Computed values

* rutile GeO₂, Na hopping between interstitial positions, path: the lowest for long-range travel along one line, charge +1: DFT (PBEsol) (remark: not checked against measurements) migration barrier 0.21 eV, migration volume (positive if pressure raises the barrier) 0.8 Å3, dE_m/dε for in-plane biaxial strain, (001) plane (ε > 0 in tension) -35 meV/%, strain sensitivity of the diffusion (migration) barrier, ∂Em/∂ε, uniaxial stress along [100], tension positive -9 meV/%
* 4H-SiC, Va_Si-mediated N_Si diffusion, path: the lowest for long-range travel within one plane, charge -2: DFT (r2SCAN) (remark: not checked against measurements) migration barrier 5.85 eV, migration volume (positive if pressure raises the barrier) 7.9 Å3
* diffusion of the As interstitial or interstitialcy along the Σ5 (001) twist grain boundary in diamond-cubic Si, Q = 0: DFT (PBEsol) (remark: not checked against measurements) Em along [310] 1.74 eV, Em along [1̄30] 1.74 eV, lowest-direction migration energy relative to bulk 1.50 eV, migration barrier in the easiest direction minus the bulk's, plus the segregation energy -0.25 eV
* rhodium silicide RhSi in P2₁3, interstitial Rh (Rhᵢ): DFT (PBEsol) (remark: the same calculation in r2SCAN missed its lab check on diffusion in compounds) migration barrier 1.12 eV, diffusion activation energy Q, E_f + Em, stoichiometric composition at 300 °C 5.38 eV